Cu2O(100) with 5.6 bridging OH per nm² (a model of copper's native oxide) versus amorphous SiO2 with 4.1 OH per nm², initial uptake of trimethylaluminium with no inhibitor, precursor at 10 Pa; transition-state theory on r²SCAN+rVV10 (no better than guessing on published processes) (remark: this method missed its lab check on sticking probabilities; first steps on ideal surfaces, not a film's selectivity; one patch of a glass that a learned potential made; the slab has a lower form; this approach missed its lab check on selectivity); log10 of the uptake rate on oxidised Cu over that on SiO2 (150 °C): 0.0; log10 of the uptake rate on oxidised Cu over that on SiO2 (250 °C): 0.0; log10 of the uptake rate on oxidised Cu over that on SiO2 (350 °C): 0.0